Calculated properties

Nb2SrO5 [#65]
functional: MACE-MPA-0 (machine-learned potential)
cell volume per atom: 13 Å³/atom

θ-Al2O3, +2.25% shear, axes [100] and [010]
functional: mBEEF
remark: doubtful: the differences between the cells may be largely numerical noise or rounding
m_e*: 0.40 m_0

PbCd3S4 [Pm]
functional: LDA
formation energy: -0.6 eV atom⁻¹

Al4GaP5 [#119]
functional: SCAN
remark: doubtful
m_e*: 0.33 m_0

GaW2C [#194], cell parameters taken from Cr2GaC
functional: SevenNet-0 (machine-learned potential)
bulk modulus: 669 GPa

Hf6SnBi2 [P-6]
functional: PBEsol
cell volume per atom: 22 Å³/atom

BeZn4Se5 [I-4]
functional: r²SCAN
m_e*: 0.15 m_0

C30H18 [P21/c], at 6 GPa
functional: PBE0-1/3
calculated direct gap E_g,dir: 4.032 eV

BaSiO3 [#166], under biaxial strain of +0.75% in the (0001) plane
functional: HSE06
m_e*: 0.40 m_0

famatinite-type GaIn3As4
functional: PET-OMat-S (machine-learned potential)
cell volume per atom: 28 Å³/atom

ScNiNS [P4/mmm]
functional: PBEsol+DMFT
largest screened d-shell local moment in the paramagnetic phase: 0.218 Bohr magnetons
largest instantaneous d-shell moment m_inst: 1.083 Bohr magnetons
QP mass enhancement: 1.540

Ir7V [#187]
functional: HSE06
remark: doubtful: it includes the strain energy of another functional's geometry
formation energy: -0.3 eV atom⁻¹

BiLuO2 [#166]
functional: HSE06
density of states within about 0.2 eV of the Fermi energy: 0.099 states/eV per atom

CrVO4-type GaPO4
functional: G0W0+BSE
refractive index at 589 nm including excitonic effects: 1.783
experiment: GaPO4 (cristobalite type): refractive index = 1.56 (at 589 nm)

InF3 [#167], under biaxial strain of -1% in the (0001) plane
functional: r²SCAN
mean nearest-neighbour distance: 2.082 Å
distance from fluorine to the closest atom in its first coordination shell: 2.082 Å
longest F bond length in the first coordination shell: 2.082 Å
strain along the (0001) plane normal: 0.696 %

Cu2CdSiTe4 [Ama2], +4.5% shear strain between [100] and [010]
functional: HSE06
calculated direct gap E_g,dir: 1.220 eV
hole eff. mass (directional harmonic avg.): 0.262 m_0
energy relative to the unstrained structure: 2.751 meV atom⁻¹
shear stress σ_s: 0.689 GPa

PbS [#38], under biaxial strain of +0.5% in the (001) plane
functional: sX-LDA
calculated bandgap: 0.4 eV
experiment: unstrained PbS (cubic, Fm-3m): band gap = 0.41 eV (298 K)

Al4CN2O [#121]
functional: HSE06
elastic constant C33: 296.4 GPa
elastic constant C44: 161.4 GPa
ν_H: 0.258
speed of sound (longitudinal, polycrystalline): 10.29 km s⁻¹
transverse elastic wave velocity in the polycrystal: 5.877 km s⁻¹
Debye temperature from elastic wave velocities: 880.9 K

ZnY2Si [#123]
functional: SevenNet-0 (machine-learned potential)
modulus of rigidity (Hill average): 18.11 GPa
modulus of elasticity (Hill average): 49.96 GPa
elastic constant C11: 91.96 GPa
elastic constant C12: 50.56 GPa
elastic constant C13: 62.89 GPa
elastic constant C33: 84.26 GPa

SnNa2BrI3 [#107], pressure: 1.5 GPa
functional: HSE06
calculated bandgap: 1.0 eV

In3B2SbAs4 [Imm2], -3.6% uniaxial strain along [100]
functional: r²SCAN
lattice parameter a: 3.750 Å
unit-cell parameter b: 4.015 Å
c-axis lattice parameter: 30.15 Å
D_calc: 5.762 g cm⁻³
mean nearest-neighbour distance: 2.368 Å
distance from indium to the closest atom in its first coordination shell: 2.560 Å

Rh5Cr [#123], ε = +2.4% along [100], all other strain components zero
functional: r2SCAN+rVV10
density of states within about 0.2 eV of the Fermi energy: 1.137 states/eV per atom

InCs2H5 [#123]
functional: SevenNet-l3i5 (machine-learned potential)
elastic constant C44: 12.35 GPa
ν_H: 0.236
speed of sound (longitudinal, polycrystalline): 2.841 km s⁻¹
transverse elastic wave velocity in the polycrystal: 1.669 km s⁻¹
Debye temperature from elastic wave velocities: 194.3 K

Zr2PbBaO6 [#38]
functional: SCAN
hole eff. mass (directional harmonic avg.): 1.656 m_0

InAg2AsTe4 [#82]
functional: MS2
remark: doubtful: it includes the strain energy of another functional's geometry
formation energy: 0.0 eV atom⁻¹

CuGePS [R3m], +1.5% shear strain between [0001] and [1-100]
functional: rMS-RPBEl
density of states within about 0.2 eV of the Fermi energy: 0.043 states/eV per atom

Al4PdNiMn2 [#47], under biaxial strain of +1.5% in the (001) plane
functional: PBEsol
total magnetic moment per atom: 0.5 μB per atom

Co2PdPt2Mn [#99]
functional: PBEsol
formation energy: 0.0 eV atom⁻¹

Hf3Sn2O10 [R-3m]
functional: TM
remark: doubtful: it includes the strain energy of another functional's geometry
formation energy: -2.8 eV atom⁻¹

CTe2 [#136]
functional: vdW-DF3-opt2
m_e*: 0.61 m_0

HgZnSSe [P63mc]
functional: B3PW91
calculated bandgap: 1.4 eV

ZnScMg [#129]
functional: r²SCAN
D_calc: 3.763 g cm⁻³
mean nearest-neighbour distance: 2.845 Å
lattice parameter a: 3.239 Å
c-axis lattice parameter: 11.33 Å
Sc-site bond length averaged over the 13 nearest neighbours: 3.158 Å